Relaxed structures from a DFT study of a Ge vacancy near the interface of Al2O3 on Ge(001)

They can include metastable forms and reference structures, such as a clean host or a free molecule. Learned potentials proposed many of the starting structures, and made any amorphous part.

A periodic cell (Al52Ge95H4O90, charge -3, net moment 1 μB), relaxed in r2SCAN:
241
Lattice="11.3521 0 0 0 11.3521 0 0.9681 0.4424 29.8057" pbc="T T T"
O 8.512 8.753 0.057
Ge 5.024 10.588 0.416
Ge 2.054 1.966 0.508
Ge 4.391 4.237 0.478
Ge 7.472 1.432 0.682
Ge 10.585 4.889 0.735
Ge 1.068 6.548 0.808
Ge 7.452 7.453 0.833
Ge 9.87 9.712 0.872
Ge 3.345 0.328 1.874
Ge 5.969 2.943 1.913
Ge 0.287 3.036 1.907
Ge 3.069 5.746 1.954
Ge 5.825 8.814 1.974
Ge 8.837 5.861 2.099
Ge 0.233 8.479 2.069
Ge 8.766 0.073 2.183
Ge 1.746 10.134 3.214
Ge 4.459 7.267 3.329
Ge 10.275 1.563 3.385
Ge 7.328 4.419 3.367
Ge 4.623 1.602 3.493
Ge 1.748 4.309 3.461
Ge 7.329 10.011 3.543
Ge 10.179 7.238 3.621
Ge 0.353 0.144 4.771
Ge 8.79 2.984 4.78
Ge 5.925 5.865 4.776
Ge 3.075 8.693 4.757
Ge 5.966 0.137 4.91
Ge 3.15 2.95 4.906
Ge 0.303 5.753 4.873
Ge 8.766 8.657 4.977
Ge 1.69 7.258 6.233
Ge 1.719 1.52 6.287
Ge 7.404 1.575 6.27
Ge 4.548 4.441 6.252
Ge 10.205 4.363 6.261
Ge 7.334 7.208 6.304
Ge 4.504 10.057 6.251
Ge 10.248 10.121 6.256
Ge 8.82 0.165 7.691
Ge 0.271 2.953 7.678
Ge 5.961 3 7.664
Ge 3.11 5.838 7.662
Ge 8.796 5.795 7.679
Ge 0.279 8.664 7.669
Ge 5.931 8.66 7.688
Ge 3.12 11.456 7.701
Ge 4.541 1.56 9.093
Ge 10.225 1.558 9.129
Ge 1.699 4.391 9.092
Ge 7.386 4.387 9.098
Ge 10.213 7.233 9.097
Ge 4.503 7.256 9.09
Ge 1.691 10.06 9.115
Ge 7.381 10.08 9.102
Ge 3.074 2.923 10.527
Ge 8.79 2.971 10.528
Ge 5.941 5.826 10.451
Ge 11.662 5.832 10.521
Ge 3.094 8.641 10.53
Ge 8.821 8.672 10.525
Ge 5.954 11.502 10.525
Ge 11.646 11.497 10.529
Ge 4.531 4.399 11.843
Ge 10.246 4.37 11.917
Ge 7.326 7.241 11.879
Ge 4.428 10.157 11.925
Ge 1.723 1.465 12.045
Ge 7.394 1.556 11.971
Ge 1.649 7.293 12
Ge 10.32 10.029 11.96
Ge 5.873 8.705 13.236
Ge 5.905 3.017 13.316
Ge 3.162 5.819 13.274
Ge 8.788 5.814 13.252
Ge 8.935 11.51 13.331
Ge 11.566 2.883 13.412
Ge 0.554 8.934 13.546
Ge 2.853 11.182 13.591
Ge 10.202 7.359 14.5
Ge 4.526 1.441 14.626
Ge 7.356 10.113 14.569
Ge 1.748 4.37 14.666
Ge 7.447 4.351 14.724
Ge 4.386 7.393 14.726
Ge 10.168 1.53 15.044
Ge 11.487 5.802 15.798
Ge 6.375 0.515 15.899
Ge 6.227 6.137 15.881
Ge 8.608 8.584 15.953
Ge 3.11 2.843 16.09
Ge 7.913 2.457 16.343
Ge 0.915 0.247 16.59
O 7.443 7.295 16.635
H 10.677 4.907 16.766
O 0.907 7.042 16.878
Ge 3.174 7.428 17.045
O 1.81 1.985 17.156
H 5.896 11.47 17.284
O 6.4 3.159 17.376
O 9.128 9.461 17.361
O 3.586 9.111 17.459
O 3.617 3.64 17.625
O 5.795 5.881 17.666
O 8.701 2.3 18.055
O 11.824 10.938 18.148
O 6.505 9.207 18.204
Al 5.248 4.268 18.34
Al 6.621 7.376 18.456
Al 1.827 3.16 18.563
Al 0.803 6.703 18.59
Al 4.809 9.247 18.662
O 1.594 5.061 18.844
Al 8.349 9.379 18.946
Al 7.045 2.428 18.955
O 11.405 3.018 19.037
O 5.764 1.312 19.25
O 1.26 8.197 19.314
O 10.637 6.139 19.397
O 8.114 7.586 19.391
Al 11.728 9.697 19.397
Al 9.854 2.202 19.518
O 5.066 7.717 19.538
O 6.62 3.973 19.73
O 4.364 4.805 19.804
O 10.063 9.143 19.836
O 4.471 10.422 19.94
Al 11.192 4.538 20.067
O 7.718 10.653 20.051
O 2.502 3.028 20.225
Al 6.043 11.314 20.211
O 8.091 1.875 20.344
Al 2.698 4.94 20.31
Al 9.73 7.425 20.328
O 10.255 0.685 20.568
O 9.758 3.709 20.716
O 1.366 10.656 20.734
Al 5.606 4.44 21.1
O 2.967 6.563 21.103
Al 3.108 10.478 21.086
Al 4.521 7.495 21.212
O 1.053 4.971 21.314
Al 8.557 11.661 21.337
Al 11.623 0.426 21.64
Al 8.374 3.11 21.592
O 5.643 6.133 21.69
O 11.148 7.392 21.732
O 8.753 6.976 21.834
Al 2.728 2.399 21.857
Al 1.387 6.639 21.902
O 3.448 0.659 22.022
O 3.523 8.989 21.996
O 6.264 11.514 22.003
O 4.572 3.307 22.054
O 6.242 8.52 22.12
O 0.971 1.884 22.32
Al 7.053 6.982 22.283
O 7.254 4.213 22.351
O 8.785 1.665 22.576
O 8.502 10.337 22.681
Al 4.905 0.601 23.06
Al 10.027 7.107 23.053
Al 6.76 9.881 23.101
O 11.261 10.895 23.161
O 2.579 3.246 23.495
O 1.7 6.736 23.578
Al 3.855 9.061 23.748
Al 4.3 3.462 23.798
O 5.105 10.38 23.877
Al 0.901 2.686 24.037
O 7.373 6.44 23.96
Al 9.753 10.251 23.973
Al 7.106 4.583 24.099
O 10.371 5.786 24.23
O 9.989 8.455 24.186
O 4.833 1.833 24.311
Al 8.857 1.83 24.28
O 10.289 2.887 24.429
O 4.431 7.603 24.403
O 5.3 4.769 24.53
O 7.369 2.757 24.587
O 2.582 10.016 24.629
Al 1.043 10.914 24.556
Al 12.124 5.928 24.705
O 7.138 9.122 24.839
O 9.02 11.568 25.005
O 1.316 1.234 25.056
O 0.87 4.241 25.166
Al 9.931 4.398 25.382
Al 4.904 6.339 25.438
Al 7.641 7.47 25.373
O 11.216 10.065 25.585
O 8.154 4.712 25.675
Al 10.712 8.255 25.939
Al 5.173 1.471 26.051
O 12.01 6.974 26.133
O 6.574 11.73 26.186
Al 7.301 3.242 26.338
Al 6.418 9.972 26.271
O 3.721 0.576 26.449
O 9.042 7.635 26.417
Al 3.24 10.141 26.354
O 6.341 6.878 26.469
O 2.759 3.096 26.651
O 3.766 5.876 26.713
Al 8.389 11.677 26.745
Al 2.125 1.438 26.772
O 5.653 2.977 26.822
O 8.502 2.146 26.933
Al 0.907 3.837 26.944
O 2.747 8.503 26.95
O 4.872 9.592 26.942
O 10.447 4.053 27.038
O 1.693 10.967 27.221
Al 2.135 6.831 27.262
O 7.914 9.958 27.326
Al 11.265 10.568 27.44
O 11.931 2.168 27.485
Al 3.456 4.35 27.611
O 9.985 11.74 27.577
O 10.714 8.901 27.654
Al 10.137 2.275 27.772
O 1.765 5.088 27.849
Al 8.982 8.664 27.961
Al 6.397 6.817 28.277
Al 3.873 8.605 28.422
O 6.24 5.181 28.863
O 7.996 7.451 28.895
H 5.551 10.539 28.868
O 2.61 1.361 28.961
O 2.542 7.322 28.961
O 5.243 7.784 29.049
Al 2.133 11.04 28.996
H 10.979 5.074 29.161
O 3.948 3.781 29.34
O 11.769 10.792 29.297
O 9.614 2.603 29.432
O 3.299 9.918 29.431
O 7.327 0.755 29.634

A periodic cell (Al52Ge95H4O90, charge -3, net moment 1 μB), relaxed in r2SCAN:
241
Lattice="11.3521 0 0 0 11.3521 0 0.9681 0.4424 29.8057" pbc="T T T"
O 8.539 8.769 0.079
Ge 4.419 4.25 0.445
Ge 5.036 10.582 0.446
Ge 2.15 2.016 0.498
Ge 7.48 1.434 0.703
Ge 10.592 4.878 0.759
Ge 1.072 6.547 0.818
Ge 7.472 7.468 0.846
Ge 9.899 9.73 0.892
Ge 3.309 0.291 1.87
Ge 5.951 2.94 1.919
Ge 0.297 2.991 1.874
Ge 3.079 5.732 1.951
Ge 5.828 8.805 1.999
Ge 8.831 5.85 2.109
Ge 0.235 8.472 2.102
Ge 8.776 0.079 2.209
Ge 1.757 10.11 3.263
Ge 10.276 1.582 3.409
Ge 1.727 4.295 3.445
Ge 7.31 4.413 3.381
Ge 4.444 7.261 3.352
Ge 4.595 1.584 3.483
Ge 10.159 7.236 3.636
Ge 7.323 10.021 3.56
Ge 0.341 0.138 4.79
Ge 8.759 2.978 4.801
Ge 5.906 5.859 4.795
Ge 3.049 8.66 4.807
Ge 5.943 0.142 4.919
Ge 3.132 2.949 4.9
Ge 0.282 5.741 4.877
Ge 8.747 8.66 4.995
Ge 1.704 1.531 6.303
Ge 7.37 1.584 6.293
Ge 4.516 4.438 6.267
Ge 10.169 4.37 6.279
Ge 1.657 7.233 6.268
Ge 7.303 7.219 6.326
Ge 4.485 10.061 6.269
Ge 10.23 10.122 6.275
Ge 3.112 0.126 7.728
Ge 8.794 0.167 7.699
Ge 5.927 3.009 7.688
Ge 11.598 2.963 7.694
Ge 3.077 5.829 7.688
Ge 8.76 5.807 7.707
Ge 11.585 8.647 7.694
Ge 5.896 8.669 7.72
Ge 4.521 1.594 9.139
Ge 10.189 1.569 9.137
Ge 1.653 4.412 9.118
Ge 7.336 4.412 9.129
Ge 4.46 7.259 9.12
Ge 1.671 10.054 9.101
Ge 7.357 10.101 9.12
Ge 10.155 7.242 9.152
Ge 8.762 2.999 10.537
Ge 5.883 5.843 10.506
Ge 11.631 11.488 10.505
Ge 5.968 0.191 10.553
Ge 3.066 3.007 10.554
Ge 11.604 5.835 10.57
Ge 3.038 8.653 10.557
Ge 8.732 8.673 10.583
Ge 4.492 10.113 11.889
Ge 10.232 10.11 11.943
Ge 1.639 1.561 11.962
Ge 7.391 1.618 12.018
Ge 10.182 4.379 11.976
Ge 4.433 4.519 11.963
Ge 1.654 7.24 12.044
Ge 7.209 7.274 11.976
Ge 5.882 3.113 13.326
Ge 8.69 5.834 13.288
Ge 8.948 0.226 13.391
Ge 11.556 2.898 13.441
Ge 5.722 8.682 13.432
Ge 3.064 11.462 13.351
Ge 3.208 6.031 13.537
Ge 11.616 8.737 13.453
Ge 7.333 10.158 14.51
Ge 4.588 1.528 14.683
Ge 1.711 4.403 14.655
Ge 10.069 7.255 14.693
Ge 7.292 4.502 14.814
Ge 1.977 9.876 14.924
Ge 10.197 1.597 15.11
Ge 4.053 8.027 15.361
Ge 6.405 0.519 15.904
Ge 11.436 5.696 15.908
Ge 5.95 6.34 16.03
Ge 8.485 8.659 15.994
Ge 3.058 2.846 16.062
Ge 7.853 2.529 16.378
Ge 0.769 0.272 16.539
O 7.195 7.544 16.74
H 10.576 4.778 16.807
O 0.95 6.889 16.869
O 4.158 8.886 16.946
O 1.815 1.854 17.1
H 5.925 11.537 17.307
O 6.336 3.087 17.402
O 9.064 9.567 17.351
O 3.579 3.557 17.634
O 5.864 5.847 17.792
O 8.688 2.305 18.044
O 11.846 10.898 18.087
Al 5.263 4.23 18.38
Al 1.865 3.095 18.563
Al 0.967 6.714 18.57
Al 6.606 7.442 18.586
Al 4.664 9.128 18.557
O 6.448 9.397 18.608
O 1.655 5.022 18.867
Al 7.033 2.298 18.978
O 11.434 2.994 18.993
Al 8.545 9.369 19.011
O 5.929 1.003 19.123
O 1.464 8.233 19.237
O 10.762 6.155 19.387
O 8.186 7.593 19.379
Al 11.852 9.673 19.367
Al 9.866 2.203 19.518
O 4.983 7.656 19.504
O 6.573 3.836 19.746
O 4.366 4.758 19.819
O 10.217 9.058 19.779
O 4.295 10.342 19.769
Al 6.175 10.88 19.936
Al 11.256 4.529 20.029
O 7.972 10.624 20.077
O 2.517 2.959 20.228
O 8.129 1.878 20.349
Al 2.715 4.878 20.345
Al 9.828 7.375 20.335
O 10.292 0.72 20.58
O 9.788 3.731 20.674
O 1.37 10.648 20.717
Al 5.619 4.406 21.114
O 2.986 6.511 21.131
Al 3.113 10.45 21.052
Al 4.521 7.472 21.213
O 1.08 4.91 21.335
Al 8.555 0.337 21.367
Al 11.641 0.416 21.645
Al 8.412 3.127 21.579
O 5.683 6.117 21.644
O 11.203 7.357 21.748
O 8.806 6.953 21.819
O 6.283 11.347 21.834
Al 2.746 2.35 21.873
Al 1.421 6.568 21.945
O 3.473 0.624 21.985
O 4.587 3.277 22.048
O 3.561 8.976 21.986
O 6.298 8.487 22.06
O 0.999 1.861 22.341
O 7.282 4.222 22.337
Al 7.096 6.948 22.265
O 8.79 1.688 22.585
O 8.535 10.351 22.709
Al 4.987 0.563 22.934
Al 10.06 7.1 23.064
Al 6.794 9.855 23.051
O 11.296 10.88 23.166
O 2.616 3.213 23.51
O 1.748 6.691 23.608
Al 3.895 9.075 23.739
Al 4.34 3.423 23.796
O 5.16 10.376 23.833
O 7.412 6.432 23.947
Al 9.786 10.251 23.988
Al 0.93 2.676 24.054
Al 7.137 4.577 24.097
O 4.91 1.78 24.23
O 10.396 5.783 24.239
O 10.025 8.453 24.188
Al 8.888 1.833 24.29
O 10.316 2.885 24.429
O 4.48 7.604 24.362
O 5.325 4.762 24.506
O 7.405 2.765 24.583
O 2.62 10.015 24.627
Al 1.077 10.913 24.563
Al 12.144 5.921 24.734
O 7.166 9.102 24.82
O 9.07 11.576 25.014
O 1.332 1.228 25.077
O 0.881 4.232 25.175
Al 9.957 4.39 25.39
Al 4.926 6.342 25.414
Al 7.672 7.461 25.369
O 11.253 10.064 25.598
O 8.18 4.715 25.677
Al 5.215 1.447 25.988
Al 10.736 8.266 25.952
O 12.025 6.988 26.141
Al 6.452 9.966 26.247
O 6.617 11.721 26.156
Al 7.326 3.24 26.337
O 3.752 0.587 26.418
O 9.067 7.643 26.422
Al 3.274 10.153 26.356
O 6.365 6.869 26.457
O 2.765 3.109 26.634
O 3.772 5.898 26.677
Al 8.42 11.675 26.745
Al 2.162 1.446 26.793
O 5.67 2.961 26.764
O 8.524 2.144 26.939
O 4.906 9.599 26.929
Al 0.924 3.832 26.955
O 10.464 4.046 27.047
O 2.773 8.515 26.951
O 1.733 10.978 27.243
Al 2.147 6.849 27.265
O 7.941 9.962 27.316
O 11.955 2.168 27.51
Al 11.305 10.577 27.459
Al 3.462 4.378 27.57
O 10.011 11.739 27.591
O 10.739 8.912 27.668
Al 10.158 2.273 27.791
O 1.775 5.106 27.832
Al 9.007 8.68 27.968
Al 6.432 6.82 28.269
Al 3.884 8.609 28.429
O 2.675 1.395 28.948
O 6.354 5.193 28.884
O 8.012 7.488 28.904
H 5.604 10.501 28.898
O 2.529 7.345 28.969
O 5.241 7.753 29.031
Al 2.177 11.077 29.022
O 4.013 3.861 29.245
H 10.988 5.098 29.177
O 11.807 10.81 29.321
O 9.62 2.599 29.448
O 3.329 9.929 29.438
O 7.344 0.744 29.663

A periodic cell (Al52Ge95H4O90, charge -2), relaxed in r2SCAN:
241
Lattice="11.3521 0 0 0 11.3521 0 0.9681 0.4424 29.8057" pbc="T T T"
O 8.518 8.757 0.07
Ge 5.013 10.592 0.426
Ge 2.054 1.961 0.522
Ge 4.391 4.239 0.486
Ge 7.476 1.437 0.69
Ge 10.585 4.9 0.737
Ge 1.071 6.557 0.814
Ge 7.452 7.462 0.832
Ge 9.874 9.719 0.874
Ge 3.348 0.338 1.901
Ge 0.288 3.049 1.915
Ge 5.972 2.953 1.923
Ge 3.069 5.755 1.963
Ge 5.823 8.82 1.979
Ge 8.837 5.875 2.106
Ge 0.232 8.488 2.081
Ge 8.771 0.081 2.191
Ge 1.742 10.149 3.229
Ge 4.452 7.283 3.341
Ge 10.272 1.581 3.395
Ge 7.324 4.439 3.378
Ge 4.625 1.621 3.51
Ge 1.743 4.325 3.471
Ge 7.324 10.027 3.547
Ge 10.171 7.253 3.631
Ge 0.352 0.165 4.788
Ge 8.787 3.007 4.791
Ge 5.919 5.887 4.791
Ge 3.07 8.716 4.775
Ge 5.969 0.157 4.922
Ge 3.149 2.974 4.918
Ge 0.294 5.769 4.884
Ge 8.756 8.675 4.986
Ge 1.671 7.28 6.243
Ge 1.719 1.55 6.303
Ge 7.398 1.604 6.282
Ge 10.19 4.391 6.28
Ge 4.536 4.47 6.268
Ge 7.321 7.236 6.323
Ge 4.504 10.087 6.267
Ge 10.239 10.139 6.263
Ge 3.129 0.144 7.723
Ge 8.82 0.192 7.694
Ge 0.265 2.983 7.69
Ge 5.959 3.036 7.679
Ge 8.778 5.824 7.705
Ge 3.098 5.879 7.674
Ge 0.252 8.677 7.688
Ge 5.914 8.685 7.712
Ge 4.546 1.612 9.121
Ge 10.215 1.588 9.135
Ge 1.674 4.443 9.098
Ge 7.363 4.427 9.131
Ge 4.488 7.281 9.121
Ge 10.177 7.261 9.142
Ge 1.694 10.072 9.1
Ge 7.378 10.117 9.105
Ge 5.988 0.204 10.537
Ge 3.094 3.034 10.53
Ge 8.785 3.007 10.538
Ge 5.908 5.856 10.505
Ge 11.653 11.504 10.503
Ge 11.63 5.857 10.563
Ge 3.066 8.671 10.553
Ge 8.753 8.69 10.573
Ge 1.667 1.581 11.946
Ge 4.521 10.127 11.887
Ge 10.255 10.121 11.937
Ge 7.415 1.61 12.008
Ge 10.207 4.393 11.963
Ge 4.455 4.525 11.955
Ge 1.696 7.247 12.037
Ge 7.231 7.293 11.972
Ge 5.897 3.094 13.303
Ge 8.716 5.847 13.278
Ge 3.09 11.479 13.344
Ge 8.958 0.216 13.398
Ge 11.584 2.916 13.429
Ge 5.738 8.691 13.438
Ge 11.649 8.74 13.43
Ge 3.257 6.047 13.537
Ge 7.364 10.137 14.54
Ge 1.747 4.412 14.637
Ge 4.612 1.526 14.692
Ge 10.115 7.261 14.668
Ge 7.303 4.485 14.771
Ge 1.979 9.903 14.915
Ge 10.214 1.609 15.086
Ge 4.074 8.07 15.416
Ge 6.435 0.517 15.915
Ge 11.468 5.696 15.888
Ge 5.975 6.323 15.978
Ge 8.538 8.618 16
Ge 3.068 2.847 16.054
Ge 7.861 2.54 16.371
Ge 0.763 0.284 16.541
O 7.337 7.375 16.675
H 10.593 4.771 16.767
O 0.965 6.886 16.863
O 4.137 8.958 16.978
O 1.815 1.859 17.086
H 5.948 11.521 17.31
O 6.349 3.105 17.389
O 9.131 9.492 17.371
O 3.579 3.559 17.625
O 5.825 5.84 17.742
O 8.689 2.31 18.038
O 11.814 10.921 18.085
Al 5.25 4.232 18.366
O 6.571 9.232 18.377
Al 6.645 7.356 18.536
Al 4.815 9.148 18.545
Al 1.859 3.097 18.553
Al 0.941 6.714 18.567
O 1.644 5.018 18.858
Al 7.041 2.353 18.975
O 11.43 2.987 18.985
Al 8.414 9.346 18.987
O 5.834 1.155 19.198
O 1.385 8.239 19.243
O 10.746 6.15 19.387
O 8.182 7.534 19.394
Al 11.777 9.68 19.36
Al 9.87 2.196 19.508
O 5.038 7.667 19.503
O 6.604 3.895 19.733
O 4.365 4.748 19.817
O 10.134 9.096 19.817
O 4.41 10.335 19.811
Al 11.248 4.528 20.024
O 7.82 10.624 20.079
Al 6.083 11.12 20.128
O 2.512 2.954 20.217
O 8.126 1.864 20.337
Al 2.709 4.876 20.333
Al 9.803 7.383 20.33
O 10.283 0.683 20.557
O 9.79 3.71 20.673
O 1.377 10.646 20.692
Al 3.119 10.431 21.034
Al 5.621 4.404 21.111
O 2.978 6.516 21.104
Al 4.523 7.462 21.187
O 1.078 4.906 21.327
Al 8.583 11.66 21.343
Al 11.641 0.397 21.629
Al 8.413 3.111 21.575
O 5.672 6.112 21.655
O 11.194 7.353 21.745
O 8.794 6.947 21.832
Al 2.734 2.344 21.858
Al 1.414 6.569 21.929
O 6.248 11.419 21.935
O 3.459 0.607 21.988
O 3.554 8.962 21.975
O 4.585 3.271 22.05
O 6.281 8.493 22.091
O 0.983 1.849 22.326
O 7.277 4.198 22.338
Al 7.085 6.954 22.267
O 8.805 1.666 22.57
O 8.519 10.337 22.695
Al 4.923 0.556 23.016
Al 10.057 7.083 23.06
Al 6.779 9.853 23.082
O 11.281 10.86 23.149
O 2.596 3.204 23.495
O 1.741 6.678 23.598
Al 3.876 9.039 23.733
Al 4.317 3.424 23.792
O 5.128 10.352 23.87
Al 0.913 2.662 24.037
O 7.387 6.417 23.951
Al 9.771 10.232 23.977
Al 7.122 4.562 24.092
O 10.393 5.766 24.243
O 10.01 8.434 24.188
O 4.856 1.787 24.279
Al 8.874 1.816 24.275
O 10.304 2.871 24.431
O 4.452 7.583 24.396
O 5.312 4.743 24.518
Al 1.061 10.886 24.544
O 7.383 2.738 24.581
O 2.6 9.987 24.622
Al 12.144 5.898 24.725
O 7.154 9.096 24.832
O 9.046 11.558 25.006
O 1.324 1.205 25.054
O 0.89 4.21 25.177
Al 9.942 4.378 25.39
Al 4.914 6.314 25.43
Al 7.653 7.446 25.367
O 11.233 10.047 25.585
O 8.164 4.692 25.675
Al 10.727 8.234 25.942
Al 5.185 1.443 26.027
O 12.026 6.956 26.145
O 6.59 11.711 26.174
Al 7.308 3.22 26.332
Al 6.43 9.953 26.258
Al 3.257 10.118 26.346
O 3.731 0.556 26.438
O 9.052 7.616 26.416
O 6.352 6.856 26.468
O 2.77 3.07 26.66
O 3.781 5.854 26.713
Al 8.401 11.661 26.738
Al 2.132 1.413 26.754
O 5.654 2.954 26.804
O 8.507 2.129 26.941
Al 0.923 3.812 26.953
O 10.461 4.032 27.046
O 2.767 8.484 26.956
O 4.889 9.582 26.953
O 1.708 10.947 27.227
Al 2.154 6.811 27.268
O 7.921 9.944 27.323
Al 11.276 10.554 27.436
O 11.943 2.141 27.49
Al 3.474 4.325 27.609
O 9.991 11.723 27.583
O 10.721 8.888 27.657
Al 10.146 2.257 27.774
O 1.783 5.065 27.86
Al 8.988 8.651 27.95
Al 6.404 6.807 28.274
Al 3.89 8.598 28.427
O 6.242 5.173 28.873
O 8.004 7.447 28.902
H 5.54 10.555 28.875
O 2.622 1.345 28.99
O 2.552 7.31 28.97
Al 2.145 11.024 28.998
O 5.256 7.774 29.061
H 10.979 5.079 29.164
O 11.779 10.782 29.302
O 9.623 2.592 29.438
O 3.958 3.766 29.36
O 3.307 9.901 29.452
O 7.317 0.762 29.664
